First-principles data

HISS predicts that a N atom occupying an O lattice site (N_O) in monoclinic hafnium oxide (3-fold Hf-coordinated O site, mean distance 2.08 Å, total magnetic moment 1 μB for q = 0 and 0 μB for q = -1, metastable configuration for q = -1) (remark: one charge is never the lowest (negative U); the host also self-traps holes; such values missed their lab check) has an emission FWHM at 0 K for hole capture in charge state -1 of 0.55 eV.
HSE06 (partly with r2SCAN force constants) + T-matrix and Boltzmann transport gives a Li atom occupying a Si lattice site (Li_Si) in 3C-silicon carbide (neutral defect with 3 unpaired electrons, concentration 1 × 10²⁰ cm⁻³) (remark: the same calculation in r2SCAN missed its lab check; leaves out scattering by the defect's spin or reorientation; the change in the bonds probably reaches beyond the atoms calculated; from a small supercell, whose images affect the defect strongly) a defect contribution to the mean phonon scattering rate at 2 THz of 0.49 ns⁻¹, a defect contribution to the mean phonon scattering rate at 3 THz of 2.8 ns⁻¹, a defect contribution to the mean phonon scattering rate at 4 THz of 10 ns⁻¹, a defect contribution to the mean phonon scattering rate at 6 THz of 140 ns⁻¹, a defect contribution to the mean phonon scattering rate at 8 THz of 150 ns⁻¹ and a defect contribution to the mean phonon scattering rate at 12 THz of 93 ns⁻¹.
ωB97M-V//ωB97X-D3(BJ) predicts that gaseous Al(SH) (name: (sulfanyl)aluminium) has an E(cation, optimized) − E(cation, neutral geometry) of -0.02 eV.
CCSD(T)//ωB97X-D3(BJ) gives ion-pair production in the gas phase (e + HfCl2(NH3) → HfCl(NH3)⁺ + Cl⁻ + e) (remark: not checked against measurements) a reaction threshold energy from thermochemistry at 0 K of 7.26 eV.
HSE06 on r2SCAN geometries gives Ge on Ga's site at the intrinsic stacking fault on (111) in GaSb (gallium antimonide) [No. 216] (net charge +1 e) (remark: not checked against measurements) a dopant segregation energy at the site closest to the fault plane, taken from the side of the polar fault with the lower dopant energy, negative values meaning segregation is favored of 0.001 eV and a minimum segregation energy over sites near the planar fault, for the side of the polar fault on which the defect has the lower energy, negative if bound to the fault of 0.000 eV.
r2SCAN+rVV10 gives La-substituted wurtzite Al0.75Sc0.25N (16.7% cation-site substitution) (stress-free, single Al28Sc12La8N48 special quasirandom structure, collective polarization reversal through the hexagonal-BN-like intermediate) (remark: not checked against measurements) an activation barrier for ferroelectric switching of 182.5 meV per formula unit, an energy difference between the reversed and initial states at fixed dopant positions of -7.7 meV per formula unit and a spontaneous polarisation along c, taken as half the switched charge of 104.2 μC/cm2.
transition-state theory on rev-vdW-DF2//r2SCAN+rVV10 gives the reaction Mo(CO)6 → Mo(CO)5* + CO (neutral ligand's displacement) on β-Si3N4(0001) surface with 6.0 NH2/nm² and 6.0 NH/nm² (1.50 nm² supercell) (remark: not checked against measurements) a common logarithm of the barrier-crossing frequency per free site, in s⁻¹, from the gas at 1 Torr and 100 °C of -14.3, a common logarithm of the barrier-crossing frequency per free site, in s⁻¹, from the gas at 1 Torr and 200 °C of -11.0, a common logarithm of the barrier-crossing frequency per free site, in s⁻¹, from the gas at 1 Torr and 300 °C of -8.9, a common logarithm of the barrier-crossing frequency per free site, in s⁻¹, from the gas at 1 Torr and 400 °C of -7.4, a log10 of the rate coefficient in s⁻¹ for crossing the barrier out of the adsorbed state at 100 °C of -6.2 and a log10 of the rate coefficient in s⁻¹ for crossing the barrier out of the adsorbed state at 200 °C of -2.3.
ωB97X-D3(BJ) predicts that gaseous SiPh⁻ (triplet, anion of: phenylsilicon) has a vibrational zero-point energy of 2.429 eV.
ωB97M-V//ωB97X-D3(BJ) predicts that the gas-phase dissociative ionization e⁻ + SiMe(NEt2) → SiMe⁺ + NEt2 + 2 e⁻ (remark: not checked against measurements) has a reaction threshold energy from thermochemistry at 0 K of 10.80 eV.
r2SCAN-D4//ωB97X-D3(BJ) gives the gas-phase dissociative ionization e⁻ + NbO(OMe)2 → NbO(OMe)⁺ + OCH3 + 2 e⁻ (remark: not checked against measurements) a reaction threshold energy from thermochemistry at 0 K of 11.65 eV.
r2SCAN+rVV10 predicts that XeF2(ads) on clean Mo(110) (coverage 0.89 per nm², reacted: split into Xe (on Mo) and 2 × F (on Mo), 2 Xe-F bonds opened) has a total Bader charge of the atoms originally in the adsorbate of -1.49 e and a work function shift upon adsorption of -0.42 eV.
RPBE//r2SCAN+rVV10 predicts that the reaction H(g) → H(surface) on H-covered AlN(10-10) at a coverage of 6.5 H atoms/nm², starting from the clean surface (0.93 nm² supercell) (remark: not checked against measurements) has a mean reaction energy between zero coverage and this coverage of -3.01 eV.
CCSD(T)//ωB97X-D3(BJ) gives the gas-phase ion-pair formation e⁻ + Ni(allyl) → Ni⁻ + allyl⁺ + e⁻ (remark: not checked against measurements) a reaction threshold energy from thermochemistry at 0 K of 9.22 eV.
r2SCAN with semicore states predicts that a Zn atom (bonded to 4 O at 1.89 to 2.14 Å) in amorphous ternary oxide containing gallium and zinc in a mole ratio of 1 to 2 (quenched, defect-free, sample ID 1) (remark: such values missed their lab check; a learned potential made the glass) has a ⁶⁷Zn NMR quadrupolar coupling parameter C_Q of 26.1 MHz.
GGA-PBEsol gives Al-Ti divacancy in Al2Ti [Cmmm] (with the a axis shorter than b) (remark: the same calculation in r2SCAN missed its lab check on diffusion in compounds) an effective E_f of the defect in stoichiometric material at 300 °C of 3.04 eV.
r2SCAN+rVV10 predicts that the reaction O(surface) + 2 HF(g) → 2 F(surface) + H2O(g) on surface obtained from the bare (111) face of bixbyite-structured In2O3 by exchanging 6.8 O per nm² for 2 F apiece (1.78 nm² supercell) (remark: not checked against measurements; a rebuilt layer, which a real surface needn't reach) has a mean reaction energy between zero coverage and this coverage of -1.71 eV and an avg. reaction energy, initial coverage 5.1 nm⁻², final coverage as stated of -1.56 eV.